DFT results

Calculations on GeTe in R3m (polar rhombohedral structure, in uniaxial strain normal to (0001), lateral lattice held) with r2SCAN meta-GGA (remark: not checked against measurements; the functionals may not fail in the same way) yield an ideal strength with lateral strains fixed at zero (first peak in true stress) of 1.71 GPa, an engineering strain corresponding to the ideal tensile strength of 13.5 % and an ideal strength σ_max normalised to the longitudinal elastic modulus of 0.056.

With DFT (PBEsol), we obtain for CoAl in Pm-3m (in uniaxial strain normal to (100), lateral lattice held) (remark: not checked against measurements; in r2SCAN an instability sets in before the peak) an ideal strength with lateral strains fixed at zero (first peak in true stress) of 40.1 GPa and an engineering strain corresponding to the ideal tensile strength of 57 %.

With DFT (PBEsol), we obtain for Al3Sc in Pm-3m (L12 structure, in uniaxial strain normal to (110), lateral lattice held) (remark: not checked against measurements; in r2SCAN an instability sets in before the peak) an ideal strength with lateral strains fixed at zero (first peak in true stress) of 15.5 GPa and an engineering strain corresponding to the ideal tensile strength of 36 %.